SnC (R3m) by r²SCAN+SOC => enthalpy of formation 0.7 eV per atom
TaAg6Al5 (Cmmm) by MACE-MPA-0 (machine-learned potential) => enthalpy of formation 0.1 eV per atom
SrMg2AgSi (I4mm) by PBEsol+D3(BJ) (remark: doubtful: it includes the strain energy of another functional's geometry) => enthalpy of formation -0.3 eV per atom
Ag2HgSnS2Se2 (P1), ordered P1 structure with 50% unlike-atom pairs by DFT (r2SCAN) => enthalpy of formation -0.2 eV per atom
NbV2O6 (P42/mnm) by DFT (PBEsol) => enthalpy of formation -2.6 eV per atom
Al3B3N4P2 (P3m1) by DFT (LDA) (remark: doubtful: it includes the strain energy of another functional's geometry) => enthalpy of formation -0.9 eV per atom
ZrAu4 (I4/m) by r²SCAN+SOC (remark: doubtful: it includes the strain energy of another functional's geometry) => enthalpy of formation -0.5 eV per atom
C18H15ClF3NO (P1) by rVV10 (remark: doubtful: the cell isn't fully relaxed) => enthalpy of formation -0.3 eV per atom
InAl3N2As2 (Cm) by DFT (LDA) (remark: doubtful: it includes the strain energy of another functional's geometry) => enthalpy of formation -0.6 eV per atom
V6PdPt (Pm-3) by hybrid DFT (HSE06) (remark: doubtful: it includes the strain energy of another functional's geometry) => enthalpy of formation -0.4 eV per atom
Pb2Mg5S4Se3 (R3m) by DFT (r2SCAN) => enthalpy of formation -1.2 eV per atom
Ag2GeSSe2 (Cmc21) by PET-MAD-S 1.6 (machine-learned potential) => enthalpy of formation -0.3 eV per atom
MgAuBi (P63/mmc) by DFT (r2SCAN) => enthalpy of formation -0.1 eV per atom
Ti2V2CN3 (Cmmm) by DFT (PBEsol) => enthalpy of formation -1.4 eV per atom
Au2HfSSe2 (C2/m) by DFT (r2SCAN) => enthalpy of formation -0.7 eV per atom
Hf2RuPdP2 (P-4m2) by MS1 => enthalpy of formation -0.8 eV per atom
La4Si2O (I4/mmm) by vdW-DF (remark: doubtful: it includes the strain energy of another functional's geometry) => enthalpy of formation -1.2 eV per atom
Fe2Pt5Zn (I4/mmm), spins ferromagnetic by DFT (PBEsol) => enthalpy of formation -0.3 eV per atom
HgZnSi2O6 (P3m1) by DFT (r2SCAN) => enthalpy of formation -1.6 eV per atom
MgLu2SiO6 (R-3) by hybrid DFT (HSE06) (remark: doubtful: it includes the strain energy of another functional's geometry) => enthalpy of formation -3.3 eV per atom
CuCN2 (P63/mmc) by RPA@r²SCAN => enthalpy of formation 0.5 eV per atom
WNb (Cmmm) by PET-OMAD-S (machine-learned potential) => enthalpy of formation 0.0 eV per atom
MnFe4Pt15 (P4/mmm) by DFT (r2SCAN) => enthalpy of formation -0.3 eV per atom
K2CoTe2 (Ibam), ferromagnetic configuration by optB88-vdW (remark: doubtful: it includes the strain energy of another functional's geometry) => enthalpy of formation -0.6 eV per atom